Computed values

Calculations on LaCuGe [P$\bar{6}$m2] with r²SCAN with the RPA's correction yield a mean energy of a set of vacancies with the RPA's correction of 2.15 eV.
With r²SCAN+rVV10, we obtain for Bi$_2$O$_2$(SO$_4$) [C2/c] an energy of formation of -1.6 eV/atom.
With DFT (r2SCAN), we obtain for the (101) surface plane of CsMgPO$_4$ [Pnma] a surface energy of 0.6 J/m2.
With DFT (r2SCAN), we obtain for Zr2Co2Ga3Al7 [Pma2] a density of 5.23 g/cm³, an energy above competing phases of 14 meV/atom, a cohesive energy of 4.38 eV/atom and a states at Fermi level of 0.28 per eV per atom.
Calculations on GeS2 [P63mc] with vdW-DF-cx yield a calculated band gap of 0.4 eV. Experiment gives GeS2 (phase not stated) a band gap of 3.4 eV.
Calculations on NiRhSnTe [P2$_1$/m] with DFT (r2SCAN) yield a bulk modulus of 126 GPa.
With r²SCANh, we obtain for YAl$_2$N$_3$ [Cmc2$_1$] an energy of formation of -1.7 eV/atom.
With DFT (r2SCAN), we obtain for Mo$_{13}$N$_{18}$ [P$\bar{6}$2m] a volume of 10 Å³/atom.
Calculations on Cs$_3$Ag$_2$H$_4$Br$_4$F$_5$ [P$\bar{4}$2m] with r²SCAN+rVV10 yield a bulk modulus of 20 GPa.
With DFT (r2SCAN), we obtain for Ta$_9$Au$_2$ [R$\bar{3}$m] a density of 17.18 g/cm³, an energy above competing phases of 170 meV/atom, a cohesive energy of 6.99 eV/atom and a states at Fermi level of 1.13 per eV per atom.
Calculations on Mg$_6$CdO$_7$ [R$\bar{3}$m] with DFT (r2SCAN) yield a bulk modulus of 162 GPa.
Calculations on Mo$_9$S$_{26}$ [Cm] with r²SCAN+rVV10 yield an energy of formation of -0.7 eV/atom.
With the study of a defect (r²SCAN+rVV10, against HSE06's band edges, with one trapped carrier's self-interaction removed), we obtain for Cl$_{\mathrm{S}}$ in Ag$_2$TiS$_3$ [P3] a defect's formation energy in mid-gap, under the growth that favours it of 0.01 eV.
With hybrid DFT (HSE06), we obtain for Mg7Zn3O10 [P-6m2] a calculated least direct gap of 4.42 eV, a density of 3.93 g/cm³ and an energy above competing phases of 54 meV/atom.
With r²SCAN+rVV10, we obtain for Zn$_2$InSbTe$_2$ [Imm2] an energy of formation of -0.4 eV/atom.
Calculations on the (0001) surface plane of Pb$_3$Ta$_2$SeS$_3$ [R3m] with vdW-DF3-opt2 yield a surface energy of 0.4 J/m2.
With band alignment in G0W0 (on r²SCAN's bands), we obtain for the (011) surface plane of GaSbO$_4$ [P2$_1$/c] an ionisation energy by G0W0 of 9.63 eV and an electron affinity by G0W0 at the most stable face of 5.88 eV.
Calculations on PdPt2Sn3S3 [Pca21] with r²SCAN+rVV10 yield a volume of 19 Å³/atom.
Calculations on LiTiSiO$_4$ [Cmcm] with hybrid DFT (HSE06) yield a net moment of 0.0 μB/atom.
Calculations on KMgMnAs$_2$ [I$\bar{4}$m2] with DFT (r2SCAN) yield a volume of 25 Å³/atom.
Calculations on Be$_2$SiC$_2$ [P6$_3$cm] with hybrid DFT (HSE06) yield a calculated least direct gap of 3.94 eV.
With DFT (r2SCAN), we obtain for a neutral O vacancy in Sr2IrTaO6 [P21/c] (O-rich) a defect formation energy of 4.7 eV.
Calculations on Mo$_2$GeB$_2$ [P4/mbm] with DFT (r2SCAN) yield a density of 8.66 g/cm³, an energy above competing phases of 342 meV/atom, a cohesive energy of 5.56 eV/atom and a states at Fermi level of 0.38 per eV per atom.
With r²SCANh, we obtain for HoGaO$_3$ [P6$_3$cm] (remark: 4f levels left out) a calculated least direct gap of 4.59 eV.
With DFT (r2SCAN), we obtain for LuZrCo$_2$Si$_2$ [P2$_1$/m] a bulk modulus of 141 GPa.
Calculations on Li$_2$MoO$_4$ [I$\bar{4}$2d] with DFT (r2SCAN) yield a net moment of 0.0 μB/atom.
With hybrid DFT (HSE06), we obtain for Si39C41 [P-4] a calculated band gap of 2.2 eV.
Calculations on the (0001) surface plane of Ni$_2$Pt$_2$H [R$\bar{3}$m] with DFT (r2SCAN) yield a surface energy of 1.1 J/m2.
With DFT (r2SCAN), we obtain for the (001) surface of BaZnAl4Si2 [P4/mmm] a surface energy of 0.5 J/m2.
Calculations on the (100) surface plane of ThPtGe [F$\bar{4}$3m] with DFT (r2SCAN) yield a work function of 3.5 eV.
With DFT (r2SCAN), we obtain for the (0001) surface plane of TaMo$_2$N$_4$ [P$\bar{3}$m1] a work function of 7.0 eV.
Calculations on Y$_2$BiO$_2$ [Cmce] with DFT (r2SCAN) yield an energy of formation of -2.9 eV/atom.